First-principles data

At the transition-state theory on r²SCAN+rVV10 level, H2 adsorbed on amorphous SiO2 with 4.1 OH per nm², carrying the product of O-H* + RuCpEt(CO)2 → O-Ru(C5H5)(CO)2* + C2H6 (1.45 nm² cell, gas at 10 Pa) (remark: not checked against measurements; one patch of a glass that a learned potential made; the precursor's own reaction is doubtful; the slab has a lower form) shows a log10 of the equilibrium fractional coverage by the intact molecule, ignoring reactions (250 °C) of -8.0.
At the one-shot HSE06 on r²SCAN+rVV10 orbitals and geometries level, a vacuum-separated HfO2 (010) slab containing 6 cation layers and constructed from the monoclinic structure (space group P21/c) (NH substituted for O on both faces, 2 per face per 26 Å² cell) (remark: not checked against measurements; sensitive to the arrangement of H; the k-mesh can miss a band edge) shows an ionisation energy (mean of both faces) of 6.49 eV, an electron affinity (mean of both faces) of 1.07 eV and a theoretical band gap (counting any surface states) of 5.41 eV.
At the r2SCAN meta-GGA level, interstitial-type O defect in an electrode/dielectric/electrode stack of TaN(001) and amorphous HfO2 with 4.8 more O per square nanometre (interface 2, 1.9 Å from the electrode's surface plane, 8.0×10¹³ /cm²) (remark: one site in one model; includes a wider rearrangement of the stack; only its sign was checked against measurements) shows a shift of the electron barrier (positive if the effective work function rises) of 0.14 eV.
At the r2SCAN meta-GGA level, an extra Zn atom in amorphous TiO2 (charge +2, mean over cells) (remark: a learned potential made the glass) shows a Bader charge of Zn (at the start of migration) of 1.40 e, a net spin moment (at the start of migration) of 0 μB, a distance from Zn to its nearest atom (at the start of migration) of 1.98 Å and a strain energy of the glass (at the start of migration) of 1.64 eV.
At the scalar-relativistic Hartree-Fock level, the silver–lead neutral-atom pair in isolation (lowest-energy state found, with respect to the isolated atoms) (remark: not checked against measurements; lacks spin-orbit coupling, which matters here) shows an interaction energy (1.2 Å apart) of 144.9 eV, an interaction energy (1.3 Å apart) of 94.32 eV, an interaction energy (1.4 Å apart) of 61.28 eV, an interaction energy (1.5 Å apart) of 39.89 eV, an interaction energy (1.6 Å apart) of 25.98 eV and an interaction energy (1.8 Å apart) of 10.92 eV.
At the scalar-relativistic MP2 level, an isolated pair of neutral Ne and Ga atoms (lowest electronic state found, spin-unrestricted) (remark: unlike r2SCAN's) shows a net number of unpaired spins (0.25 Å apart) of 1.
According to r2SCAN meta-GGA, the H_{i}–O_{i} pair in InGaZnO4 (space group P2/m) (row-ordered Ga/Zn, charge state -1) has a Bader charge of In (mean over 3 atoms 3.0 Å from the defect's centre) of 1.92 e, a Bader charge of O (one atom 3.4 Å from the defect's centre) of -1.31 e, a Bader charge of O (one atom 3.5 Å from the defect's centre) of -1.31 e, a Bader charge of O (one atom 5.0 Å from the defect's centre) of -1.32 e and a Bader charge of O (mean over 2 atoms 5.1 Å from the defect's centre) of -1.31 e.
At the r²SCAN+rVV10 level, the reaction O-H* + MoCl5 → O-MoCl4* + HCl at a full inhibitor layer of hexafluoroacetylacetone (enol) (bound by Hhfac + OH* → C5HO2F6* + H2O; 2.7 per nm²), less one molecule per cell, on amorphous Al2O3 film surface with an areal OH density of 7.2/nm² (1.11 nm² supercell) (remark: not checked against measurements; one patch of a glass that a learned potential made; the slab has a lower form) shows a transition-state energy (relative to the separated reactants) of -0.41 eV, an activation barrier (from the adsorbed state) of 0.61 eV, a shift of the transition-state energy by the inhibitor (inhibited less uninhibited surface, each at its best site) of 0.91 eV, a reaction energy (from the separated reactants to the adsorbed products) of -0.41 eV and a reaction energy (from the separated reactants to the separated products) of -0.67 eV.